Simulation summary

HfZrPt2Ga4 (space group Amm2, No. 38) / HSE / V/N 16.7 Å³/atom
Al3PAsSb (space group C2221, No. 20) / GGA-PBEsol / vL (polycrystal) 5.757 km/s / transverse elastic wave velocity in the polycrystal 3.221 km/s / θD from elastic constants 370.8 K
Sn3Si11 (space group R3m, No. 160) / GGA-PBEsol / G_Hill 44.08 GPa / E_Hill 110.8 GPa / elastic constant C11 135.6 GPa / elastic constant C12 49.22 GPa / elastic constant C13 38.37 GPa / elastic constant C33 159.6 GPa
Sr3PdAs4 (space group Immm), +2.4% biaxial strain in the (001) plane, other dimensions held / HSE / energy difference ΔE with respect to the unstrained lattice 11.48 meV atom⁻¹ / average in-plane stress (tensile positive) 2.679 GPa
chalcopyrite zinc tin diarsenide, (001) plane strained biaxially by +1%, remaining dimensions unchanged / LDA / lowest zone-centre optic mode frequency (negative when imaginary) 65.03 cm^-1
SrNbNO2 (space group I4cm, No. 108) / GGA-PBEsol / lowest zone-centre optic mode frequency (negative when imaginary) 95.37 cm^-1
In5GaS8 (space group I-4), at 4 GPa / r²SCAN / V/N 21.4 Å³/atom
MnInAl2 (space group I4/mmm, No. 139) / HSE (remark: doubtful; without LO-TO splitting) / highest Γ-point phonon frequency 237 cm^-1
ordered SrSe0.25Te0.75 (space group Cmmm, No. 65), using the Ba4SeTe3 cell parameters / HSE / mean NN distance 3.440 angstrom / Sr-site bond length averaged over the 6 nearest neighbours 3.473 angstrom
Rb2LuGaBrCl5 (space group P1, No. 1) / r²SCAN / static dielectric constant κ 12.2
MgCdSn2O6 (space group R3, No. 146) / r²SCAN / computed E_gap 2.21 eV
ZrNi5 (space group Cmmm, No. 65), uniaxial strain ε = -0.8% along [010] / r²SCAN / lowest zone-centre optic mode frequency (negative when imaginary) 132.6 cm^-1
Cu2TeF6 (space group P-31m) / TASK / hole effective mass (harmonic mean over directions) 2.548 m_0
Ca4H6BrCl (space group C2/m, No. 12), (010) plane strained biaxially by -0.75% / r²SCAN / energy difference ΔE with respect to the unstrained lattice 0.473 meV atom⁻¹ / average in-plane stress (tensile positive) -0.709 GPa
RbOsF6 (space group R-3, No. 148) / AM05 / V/N 17.7 Å³/atom
Rb2TlInO4 (space group P2/m) / r²SCAN / me* 0.31 m_0